DFT results

Formula & Symmetry & Functional & Remark & Harmonic mean of the directional hole effective masses [m_0] \\
\hline
PbCdSn2S4 & C2/m & DFT (r2SCAN) & - & 0.219 \\
GaLi2O4Sc & #10 & r²SCAN+D3(BJ) & doubtful & 1.484 \\
Ca3Cd2Se4Te & #8 & DFT-PBEsol & doubtful & 0.381 \\
BiCuRb2 & #63 & DFT-PBEsol & doubtful & 1.584 \\
CGaOSc & #166 & DFT (LDA) & - & 0.290 \\
KNa2O4V & #121 & LDA+U & doubtful & 3.202 \\
Li5PTe & #123 & PBEsol+D3(BJ) & - & 0.464 \\
Al2RuZr & #216 & WC & doubtful: the gap is so narrow that the bands may be inverted & 0.439 \\
Ba2CaS3SeSn & #6 & DFT (r2SCAN) & doubtful & 0.579 \\
BeCaSSe & #156 & DFT (r2SCAN) & - & 1.213 \\
Na2SbTe4Y & #10 & DFT (r2SCAN) & - & 0.326 \\
Sr4P2ClBr & P2/m & WC & - & 0.806 \\